| crystal | symmetry | system | functional | result | measured |
|---|---|---|---|---|---|
| TaMo | Cmmm, #65 | - | r2SCAN | lowest zone-center optical phonon frequency (negative if imaginary) 176.9 1/cm | - |
| MoW2N3 | I4/mmm, #139 | - | MACE-MPA-0 (machine-learned potential) | lowest zone-center optical phonon frequency (negative if imaginary) -27.06 1/cm | - |
| cubic PbZrO3 | - | - | PBEsol | lowest zone-center optical phonon frequency (negative if imaginary) -133.4 1/cm; average electronic part of the relative permittivity 6.954; isotropically averaged refractive index n(λ → ∞) 2.637; birefringence Δn (n_e − n_o) 0.000 | PbZrO3 (Pbam): electronic permittivity = 4.8, refractive index = 2.16 (at 589 nm, least principal value) |
| LuSc3Ga2Al2O12 | R3, #146 | uniaxial [0001] strain of +2.4% | PBE | lowest zone-center optical phonon frequency (negative if imaginary) 112.3 1/cm | - |
| ZrTi2Hf2N5 | R3m | - | PET-MAD-S 1.6 (machine-learned potential) | lowest zone-center optical phonon frequency (negative if imaginary) 90.00 1/cm | - |
| Ga7P4As2Sb | R3m, #160 | - | PET-OMAD-S+D3(BJ) (machine-learned potential) | lowest zone-center optical phonon frequency (negative if imaginary) 31.91 1/cm | - |
| AlN | Fm-3m | -4.5% biaxial strain in the (110) plane, other dimensions held | PBE | lowest zone-center optical phonon frequency (negative if imaginary) 513.6 1/cm | - |
| Na3As | P63/mmc | - | PBEsol+D4 | lowest zone-center optical phonon frequency (negative if imaginary) 60.66 1/cm | - |
| Zr2Fe | I4/mcm | +1.5% uniaxial strain along [100] | LDA | lowest zone-center optical phonon frequency (negative if imaginary) 71.34 1/cm | - |
| Ca2F3Cl | R3m | - | SevenNet-0 (machine-learned potential) | lowest zone-center optical phonon frequency (negative if imaginary) 93.55 1/cm | - |
| SiAs2O7 | P6_3/m, #176 | - | MACE-MPA-0 (machine-learned potential) | lowest zone-center optical phonon frequency (negative if imaginary) -29.82 1/cm | - |
| Ag3Cu3Al2 | Pm, #6 | - | PET-OMAD-S (machine-learned potential) | lowest zone-center optical phonon frequency (negative if imaginary) 67.56 1/cm | - |
| Pt2Si | I4/mmm, #139 | (110) plane strained biaxially by +2.4% | PBE | lowest zone-center optical phonon frequency (negative if imaginary) 109.7 1/cm | - |
| CaPbZr2O6 | Amm2, #38 | - | SevenNet-0 (machine-learned potential) | lowest zone-center optical phonon frequency (negative if imaginary) 47.73 1/cm | - |
| CaCu2O2 | I41/amd | on the lattice of SrCu2O2 | PBE | lowest zone-center optical phonon frequency (negative if imaginary) -120.1 1/cm; average electronic part of the relative permittivity 6.032; isotropically averaged refractive index n(λ → ∞) 2.456 | - |
| FeNiPBr | P3m1, #156 | - | MACE-MPA-0 (machine-learned potential) | lowest zone-center optical phonon frequency (negative if imaginary) 45.66 1/cm | - |